Task: estimate the PBEsol result for CsRb<sub>2</sub>KS<sub>2</sub> (P-4m2).
Answer: volume 38.0 Å³/atom

Task: estimate the PBEsol result for Ge<sub>2</sub>SnTe<sub>2</sub>S<sub>2</sub> (Cm).
Answer: energy of formation -0.18 eV/atom

Experimentally, TiFeO3 (R-3) has a formation enthalpy of -288.5 kcal/mol (ilmenite).
Q: What does r²SCAN give for ilmenite (TiFeO<sub>3</sub>)?
A: The energy of formation is -2.54 eV/atom.

Task: estimate the HSE06+D3(BJ) result for ScAs3S6 (R3m).
Answer: lowest optical phonon at the zone centre (negative if imaginary) -28.28 cm⁻¹

Task: estimate the WC result for Hf<sub>2</sub>AgIn (P4/mmm).
Answer: density of states within about 0.2 eV of the Fermi level 0.731 states/eV per atom and mean Fermi velocity 3.998 10⁵ m/s

Q: What does HSE06 give for half-Heusler LiInGe?
A: The volume is 21.0 Å³/atom.

Task: estimate the r²SCAN result for Mo<sub>3</sub>WO<sub>12</sub> (Cm) (-2.4% biaxial strain in the (001) plane).
Answer: lattice constant a 10.45 Å, lattice constant b 10.44 Å, lattice constant c 4.089 Å, density 4.941 g/cm³, mean distance to the nearest neighbour 1.754 Å and shortest distance from Mo to its first shell of neighbours 1.703 Å

Q: What does PET-MAD-S 1.6 (machine-learned potential) give for BaCu<sub>2</sub>InSn (I-4m2) (remark: without LO-TO splitting)?
A: The top optical phonon is 148 cm-1.

Q: What does r²SCAN give for CsK3Au2Sb2 (Pm) (remark: doubtful)?
A: The hole mass (harmonic mean over directions) is 2.283 m_e.

Task: estimate the HSE06 result for LaYMo<sub>2</sub>N<sub>6</sub> (Amm2).
Answer: calculated smallest direct gap 1.985 eV

Q: What does mBEEF give for KPd<sub>2</sub>H (Fd-3m)?
A: The mean electron mass is 0.37 m_e.

Task: estimate the r²SCAN result for C49 zirconium disilicide.
Answer: density of states within about 0.2 eV of the Fermi level 0.222 states/eV per atom, Drude plasma energy (mean over directions) 3.753 eV and resistivity times mean free path, ρλ (mean over directions) 23.80 10⁻¹⁶ Ω m²